DFT results

Crystal  Symmetry  Method  Result
Mn6Ir2N  I4/mmm, No. 139  DFT (r2SCAN)  formation energy -0.43 eV/atom
Sr2MgPoO6  R-3, No. 148  DFT (r2SCAN)  formation energy -2.29 eV/atom
LaNi2Sn2  P21/m, No. 11  DFT (r2SCAN)  net magnetization 0.00 μB per atom
CaRuF5  C2/c, No. 15  DFT (PBE)  net magnetization 0.14 μB per atom